DFT results

r2SCAN+rVV10 gives a (110)-oriented surface of triclinic (C4H4N2)(C2I2) (P-1) a surface energy per unit area of 0.20 J/m^2. r2SCAN predicts that the (011) surface of Hf3MnN (Cmcm) has a surface energy per unit area of 2.02 J/m^2. r2SCAN gives a (111)-oriented surface of cubic Laves phase ZrMo2 a surface energy per unit area of 2.88 J/m^2. r2SCAN predicts that a (100)-oriented surface of B1 KH has a surface energy per unit area of 0.16 J/m^2. r2SCAN gives a (10-2)-oriented surface of monoclinic CsBaPO4 (P21/m) a surface energy per unit area of 0.28 J/m^2. r2SCAN predicts that a (101)-oriented surface of monoclinic Pb3GeO5 (P21) has a surface energy per unit area of 0.31 J/m^2. r2SCAN predicts that the (100) surface of CaNiIn5 (P4/mmm) (no spin) has a surface energy per unit area of 0.74 J/m^2. r2SCAN predicts that the (001) surface of MnCo5Ga2 (P4/mmm) has a surface energy per unit area of 2.23 J/m^2. PBEsol predicts that a (111)-oriented surface of tetragonal La3Ge (P42/n) has a surface energy per unit area of 0.96 J/m^2. r2SCAN+rVV10 predicts that a (110)-oriented surface of monoclinic BiO2 (C2/c) has a surface energy per unit area of 0.85 J/m^2. r2SCAN+rVV10 gives a (31-1)-oriented surface of monoclinic AgMgGaSe3 (Cm) a surface energy per unit area of 0.54 J/m^2. r2SCAN gives the (31-3) surface of ScGa3N4 (Cm) a surface energy per unit area of 1.64 J/m^2. r2SCAN predicts that a (201)-oriented surface of orthorhombic Mn2Pt5Ga (Pbam) has a surface energy per unit area of 1.62 J/m^2. r2SCAN predicts that a (001)-oriented surface of orthorhombic NaLuTi2O6 (Pmn21) has a surface energy per unit area of 1.25 J/m^2. r2SCAN+U gives a (120)-oriented surface of orthorhombic HoAlO3 a surface energy per unit area of 1.90 J/m^2. r2SCAN gives a (211)-oriented surface of tetragonal NbNi4As2 (P42/mnm) (spin-unpolarized) a surface energy per unit area of 1.49 J/m^2.